{"compound": "Mg5Sc3", "space_group": "Cmmm, orthorhombic", "system": "V(Sc)^× (14-fold site), supercell of 32 atoms", "method": "hybrid DFT (HSE06)", "density of states within about 0.4 eV of the Fermi level [states/eV per atom]": 0.653}
{"compound": "Sn4PtS9Se", "space_group": "Cm", "method": "r²SCAN+D3(BJ)", "mean spacing of the layers [Å]": 5.888}
{"compound": "Ag2Ga4As2SeS3", "space_group": "C2, monoclinic", "method": "WC", "remark": "doubtful: it includes the strain energy of another functional's geometry", "energy of mixing from AgGa2AsSe2 and AgGa2AsS2 in the I-4m2 structure [meV/atom]": -0.628}
{"compound": "Mg2ScCu", "space_group": "C2/m, monoclinic", "system": "Li(Mg) (12-fold site), 1 in every 16 substituted", "method": "DFT (LDA)", "remark": "doubtful: it includes the strain energy of another functional's geometry", "substitution energy [eV]": 0.30}
{"compound": "PrMnGe (100)", "space_group": "P4/nmm, tetragonal", "system": "8.0 Å slab", "method": "DFT (PBEsol)", "work function [eV]": 2.91}
{"compound": "Cd4SnS5", "space_group": "I4/mmm", "method": "DFT (PBEsol)", "remark": "without LO-TO splitting", "highest zone-center phonon [cm⁻¹]": 262}
{"compound": "Sc4AsTe3", "space_group": "I4/mmm", "system": "(100) surface, 11.4 Å film", "method": "r²SCAN+SOC", "work function [eV]": 3.32}
{"compound": "Cd3Zn2Se2Te3", "space_group": "Cm, monoclinic", "system": "Hg(Cd) (next to 4 Se), 1 in every 9 substituted", "method": "hybrid DFT (HSE06)", "remark": "doubtful: it includes the strain energy of another functional's geometry", "substitution energy [eV]": 0.90}
{"compound": "RhPO5", "space_group": "C2/c", "system": "neutral O vacancy (site 1 of 3), 28-atom cell", "method": "BEEF-vdW", "density of states within about 0.4 eV of the Fermi level [states/eV per atom]": 0.469, "spin polarisation near the Fermi level [%]": -16.96, "net spin moment of the cell [μB]": 3.501, "largest spin moment on one atom [μB]": 0.702}
{"compound": "Ag2AsSe3 (010)", "space_group": "Imm2, orthorhombic", "system": "18.0 Å slab", "method": "DFT (r2SCAN)", "remark": "doubtful", "work function [eV]": 5.40}
{"compound": "Ti2Al5", "space_group": "C2/m, monoclinic", "method": "r²SCAN-L", "density of states within about 0.2 eV of the Fermi level [states/eV per atom]": 0.578}
{"compound": "Ca4N2ClI (11-20)", "space_group": "R-3m, rhombohedral", "system": "3.7 Å slab", "method": "DFT (LDA)", "computed band gap [eV]": 1.70}
{"compound": "WRuCu2Al6", "space_group": "C2", "system": "Ni substituting for Cu (14-fold site), 1 in 6", "method": "BEEF-vdW", "density of states within about 0.4 eV of the Fermi level [states/eV per atom]": 0.476}
{"compound": "CaPtGe", "space_group": "P31m", "method": "DFT (PBEsol)", "density of states within about 0.4 eV of the Fermi level [states/eV per atom]": 0.444}
{"compound": "Sc4AsPSe2", "space_group": "P2/m, monoclinic", "method": "DFT (PBEsol)", "volume [Å³ per atom]": 19.3}
{"compound": "Ga2BiSbO8 (010)", "space_group": "Cmmm, orthorhombic", "system": "10.0 Å slab", "method": "N12", "ionization energy [eV]": 7.54}